Calculated properties

Formula, Space group, Case, Functional, Remark, Result
amorphous 1:4:1 indium-gallium-zinc oxide, -, "Ga atom (bonded to 5 O; 3.77 Å from the defect) at an O vacancy (charge +2; the missing O was bonded to 2 Ga and 1 Zn; nearest metals Ga at 1.6 Å, Ga at 2.4 Å, Zn at 2.7 Å, Ga at 3.0 Å and Ga at 3.5 Å)", r²SCAN, "not checked against measurements; a learned potential made the glass; includes a lasting rearrangement of the glass; without the cell's charged background, about 0.2 eV higher per unit of positive charge; with the core hole its sign may differ", "initial-state Ga 1s core-level binding energy shift relative to the Ga average in the defect-free film 0.60 eV; initial-state contribution to the Ga 1s binding energy shift, referenced to the same atom with no defect present 0.35 eV"
α-cristobalite SiO2(101) slab bearing 4.9 single silanols (≡Si-OH) per square nanometer of surface, -, "band of the symmetric C-H stretch of CH2 bonded to two C (mixed with the C-H stretch of CH bonded to two C and Ir; the higher in wavenumber of 2 such; 2 modes per cell) at the reacting site after the step O-H* + Ir(EtCp)(cod) → O-Ir(cod)* + EtCpH (cod = 1,5-cyclooctadiene), 1.6 nm² cell", rev-vdW-DF2, not checked against measurements; the product may have lower forms, "integrated IR absorption intensity per cell, polarised along the surface normal 36 km/mol"
wurtzite GaN with Mg on 8.33% of the cation sites and Si on 8.33% of the cation sites, -, "(0001) film at +2% biaxial strain, one quasi-random Ga40Mg4Si4N48 cell", r²SCAN+rVV10, -, ECN(Ga) 3.9; average bond length of Ga 1.959 Å; ECN(Mg) 4.0; average bond length of Mg 2.054 Å; ECN(Si) 3.9; average bond length of Si 1.797 Å
HfZrO4 (HZO), "Pc, #7", "interstitial hydrogen atom paired with strontium incorporated on the hafnium sublattice, polar orthorhombic phase, Hf and Zr in alternate (001) planes, charge 0, spin 1/2, about C1 symmetry, nucleus: O with 1 O at 2.08 Å, 2 Zr at 2.21 to 2.31 Å and 2 Hf at 2.23 to 2.24 Å, 2.08 Å from the atom with the most spin", HSE, this charge is never the stable one, smallest-magnitude principal value of the ¹⁷O hyperfine tensor -14.6 MHz; intermediate-magnitude principal value of the ¹⁷O hyperfine tensor -15.1 MHz; ¹⁷O A-tensor eigenvalue of largest magnitude -192 MHz; core contribution to the ¹⁷O Fermi contact term 50.4 MHz
As2Se3 in the amorphous state, -, "reaction As-Se + HF → As-F + H-Se of one molecule with one As-Se bond, at one 2.43 Å bond picked for a low product, with the attacked As bonded to 3 Se, and the leaving Se to 2 As at an angle of 88° to the bond", PBE0-D3(BJ) on r²SCAN+rVV10 geometries, not checked against measurements; a learned potential made the glass, energy of the pre-reaction complex relative to the gas-phase molecule and the bare glass -0.36 eV
bare ZnS(110) (zinc-blende phase), -, "etch step *ZnCl + HCl(g) → *ZnCl-Cl + H (on 1 S) (HCl splitting its H-Cl bond; once the site has reacted with 1 HCl), 1.22 nm² cell", r²SCAN+rVV10, the saddle covers only a later part of the step, Bader charge of the reacting Zn atom at the transition state 1.07 e; Bader charge of the reacting S atom at the transition state -0.86 e; Bader charge of the reacting Cl atom at the transition state -0.52 e; Bader charge of the reacting H atom at the transition state 0.35 e
atomic Cl adsorbed on Si-terminated CoSi2(111) precovered with 1.3 iPr-amd per nm², -, "1.49 nm² cell, iPr-amd: N,N'-diisopropylacetamidinate", optB88-vdW//rev-vdW-DF2, the same calculation in rev-vdW-DF2 missed its lab check on clean surfaces; the clean surface's cell may differ in width, ΔΔE_ads vs. clean surface (positive = weaker binding) -0.25 eV
clean (110)-oriented molybdenum surface, -, "one impact of a neutral 25 eV Kr atom, incident along the normal, on a line that passes 0.87 Å from Mo at the top and 0.84 Å from Mo 2.1 Å below the top, slab at 0 K", r²SCAN molecular dynamics, "not checked against measurements; one trajectory, not a mean", residual broken-bond count in the slab 0.00
"SiH3(NMe2) adsorbed on InP(100)-(2×2), ending in P dimers with one H each", -, "coverage 0.72 per nm², intact", r²SCAN+rVV10, -, "adsorbate charge state from Bader charge analysis (net charge, electron gain negative) -0.02 e; adsorption-induced vacuum level shift -0.28 eV"
monoclinic hafnium oxide, -, "sulfur incorporated on the oxygen sublattice paired with nitrogen incorporated on the oxygen sublattice, charge 0, spin 1/2, on the O site with 4 Hf at a mean 2.20 Å and the O site with 3 Hf at a mean 2.08 Å, about C1 symmetry, nucleus: O with 4 Hf at 2.14 to 2.30 Å, 5.36 Å from the atom with the most spin", DD-PBE0 on HSE06 geometries, this charge is never the stable one, ¹⁷O hyperfine coupling (A_xx + A_yy + A_zz)/3 -6.40 MHz; anisotropic ¹⁷O hyperfine coupling constant b (A∥ = a + 2b) -2.11 MHz; Voronoi atomic spin population ρ 0.016 electrons
amorphous In-Ga-Zn oxide (In:Ga:Zn = 2:1:3), -, "O atom (of a hydroxyl; neighbours Zn at 1.95 Å (which has 4 O), Zn at 2.03 Å (5 O), In at 2.40 Å (5 O); H at 0.970 Å; 0.97 Å from the defect) at interstitial H (charge -1; as a hydroxyl; nearest metals Zn at 2.5 Å, Zn at 2.5 Å, In at 2.7 Å, Ga at 2.7 Å and Zn at 3.2 Å)", r²SCAN, "not checked against measurements; a learned potential made the glass; it may ionize in a larger cell; metals trap two of the electrons, and in HSE06 such forms are almost never as stable as charge +1; without the cell's charged background, about 0.2 eV higher per unit of positive charge; with the core hole its sign may differ", "initial-state O 1s core-level binding energy shift relative to the O average in the defect-free film 1.21 eV; initial-state contribution to the O 1s binding energy shift, referenced to the same atom with no defect present 1.54 eV"
hafnium silicate model compound SiF3-OHf(OH)3 undergoing Si–O cleavage by HF combined with H3O⁺ in aqueous medium, -, "3 further explicit waters, etchant at 1 mol/L, its parts already together, associative path", r²SCAN-D4/SMD//B3LYP-D4, "this method missed its lab check; the change with temperature is unreliable; the metal has fewer neighbors than in many solids, so may react far more easily than its film; the metal may hold too few waters; forms with a further bridge, which can be much lower, were left out", base-10 logarithm of the per-bond Eyring rate in s⁻¹ at 80 °C and a pre-associated etchant concentration of 1 mol L⁻¹ 6.9
reaction AlCl3* → AlCl2* + Cl* on Al-terminated RuAl(100) precovered with 1.9 chd per nm², -, "1.61 nm² cell, chd: 1,3-cyclohexadiene", RPBE//rev-vdW-DF2, the saddle has no imaginary mode on a rigid slab; the clean surface's cell may differ in width; the clean surface's value is doubtful, "change in transition-state energy from the clean surface, with both energies relative to the gas 0.33 eV"
overlayer of C2H5 on Al-terminated NiAl(100), -, 1.0 nm² cell, rev-vdW-DF2, not checked against measurements, "ΔE_f per adsorbate at 1.0 nm^-2 vs. CH4(g) and H2(g), mean 0.42 eV; ΔE_f per adsorbate at 3.0 nm^-2 vs. CH4(g) and H2(g), mean 0.44 eV; ΔE_f per adsorbate at 4.0 nm^-2 vs. CH4(g) and H2(g), mean 0.45 eV; ΔE_f per adsorbate at 5.0 nm^-2 vs. CH4(g) and H2(g), mean 0.51 eV; ΔE_f per adsorbate at 6.0 nm^-2 vs. CH4(g) and H2(g), mean 0.61 eV; ΔE_f per adsorbate at 7.0 nm^-2 vs. CH4(g) and H2(g), mean 0.75 eV"
electron-induced heterolytic cleavage TaF4(NiPr2) → TaF3(NiPr2)⁺ + F⁻ with isomerization of the cation in the gas phase, -, -, ωB97M-V//ωB97X-D3(BJ), not checked against measurements, thermochemical reaction threshold ΔE(0 K) 8.79 eV
atomistic model 3 of SiO2 on the (001) surface of silicon, -, "O atom (bonded to 2 Si at 1.62 to 1.63 Å with an angle of 137°; 3.5 Å from the defect's centre; 3.0 Å into the amorphous SiO2 from the interface) at a Si dangling bond (backed by three Si, a centre of the Pb family) with added NH2 (charge 0; 0.1 Å into the amorphous SiO2 from the interface) in a stack", r²SCAN ΔSCF on HSE06 geometries, atoms' shifts narrowly missed their lab check; one small model of the interface, XPS binding-energy shift of O 1s from the same atom's defect-free value 0.08 eV